DFT results

With transition-state theory with Eckart tunneling on r2SCAN-D4//ωB97X-D3(BJ), we obtain for the gas-phase reaction HfCpCl3 + SiH(NH2)3 → HfHCpCl2 + SiCl(NH2)3 (second reactant: a molecular model of a hydride on nitride; surface modeled: silicon nitride) (remark: not checked against measurements; another of the model's groups binds in the highest saddle, which may lie too low) a decadic logarithm of the reaction rate constant in cm³ per molecule per second at 100 °C in the high-pressure limit of -20.8, a decadic logarithm of the reaction rate constant in cm³ per molecule per second at 200 °C in the high-pressure limit of -19.8, a decadic logarithm of the reaction rate constant in cm³ per molecule per second at 300 °C in the high-pressure limit of -19.3 and a decadic logarithm of the reaction rate constant in cm³ per molecule per second at 400 °C in the high-pressure limit of -19.0.